Ca6Mg20In3 in R-3m was studied in r²SCAN, where its V/N equals 26.0 Å^3/atom.